First-principles data

r²SCAN predicts that PdPtHf$_{2}$Ge$_{2}$ (Cm, No. 8) has a calculated E$_{gap}$ of 0.99 eV. SOGGA predicts that AlGa$_{3}$Se$_{2}$S$_{2}$ (Cm, No. 8) has a calculated E$_{gap}$ of 1.14 eV. r²SCAN gives the (001) surface of Pt2Cu (Cmcm) (5.8 Å film) a calculated E$_{gap}$ of 0.00 eV. HISS gives the Cu$_{2}$NiBa(11$\bar{2}$0) surface (R$\bar{3}$m, No. 166) (8.3 Å thick film) a calculated E$_{gap}$ of 0.00 eV. GGA-PBEsol predicts that the Ni$_{2}$FeMn$_{3}$(110) surface (P4/mmm, No. 123) (8.1 Å thick film) (remark: doubtful) has a calculated E$_{gap}$ of 0.00 eV. r2SCAN+D3(BJ) predicts that MoWSnS$_{6}$ (Cm, No. 8) has a calculated E$_{gap}$ of 0.54 eV. r²SCAN gives Ni$_{4}$ZrTiHfSi$_{4}$ (Imm2, No. 44) a calculated E$_{gap}$ of 0.00 eV. HSE predicts that Ni$_{2}$Nb$_{5}$MnTa$_{4}$ (C2/m, No. 12) has a calculated E$_{gap}$ of 0.00 eV. HSE gives the Au$_{12}$Ge(001) surface (Im$\bar{3}$, No. 204) (3.8 Å thick film) a calculated E$_{gap}$ of 0.00 eV. HSE06+D3(BJ) predicts that a sheet of TaMo2S6 (Cm) (1 layer) has a calculated E$_{gap}$ of 0.00 eV. evGW0@r2SCAN gives a freestanding sheet of Ge$_{2}$Bi$_{2}$Se$_{5}$ (P$\bar{3}$m1, No. 164) (layer count 1) a calculated E$_{gap}$ of 1.02 eV. r²SCAN gives Ta4TiV3Fe4 (P2/m) a calculated E$_{gap}$ of 0.00 eV.